Computed values

When Mg3Y6Cu2Ni (Cmmm) is calculated with r2SCAN meta-GGA, the V/N is 24 Å³/atom.
We ran DFT (PBEsol) on LuO$_2$ (P-1, triclinic) (remark: without LO-TO splitting) and found that its highest optical phonon frequency at Γ is 963 1/cm.
When Ca$_2$ReNi$_2$ (C2/m, monoclinic) (on the lattice of Ca2MnNi2) is calculated with PBEsol+DMFT, the largest screened d-shell local moment in the paramagnetic phase is 0.086 μB, the highest instantaneous on-site magnetic moment of the d electrons is 0.995 μB and the quasiparticle mass renormalisation is 1.173.
We ran HSE06 hybrid DFT on LaYCo$_2$Ge$_2$Si$_4$ (Amm2, orthorhombic) and found that its V/N is 16 Å³/atom.
When ZnMoO4 (I41/a) is calculated with rVV10, the enthalpy of formation is -1.9 eV per atom. Experiment gives ZnMoO4 (P-1) a formation enthalpy of -1139.7 kJ/mol.
When ordered Ge$_{1.5}$Sn$_{1.5}$C (Cm, monoclinic) is calculated with DFT (PBEsol), the minimum optical phonon frequency ω$_{min}$ at the Γ point (imaginary modes negative) is 36.78 1/cm.
When SrC$_6$ (R-3m, rhombohedral) is calculated with vdW-DF3-opt1, the enthalpy of formation is -0.1 eV per atom.
When tetragonal barium peroxide (I4/mmm, tetragonal) (-4.5% biaxial strain in the (110) plane) is calculated with r2SCAN meta-GGA, the calculated energy gap is 2.7 eV.
When gallium arsenide is calculated with ωB97X, the calculated direct band gap is 5.474 eV. Measurements on it find a band gap of 1.42 eV (300 K, bulk).
When AlAgZn (P-6m2) is calculated with r2SCAN meta-GGA, the enthalpy of formation is 0.1 eV per atom.
When Cd$_4$Zn$_2$Se$_5$Te (P3m1, trigonal) (at 0.5 GPa) is calculated with N12, the V/N is 27 Å³/atom.
When chalcopyrite BeSiN2 (I-42d) (+1.5% biaxial strain in the (100) plane, other dimensions held) is calculated with HSE06+BSE, the refractive index at 589 nm including excitonic effects is 2.187.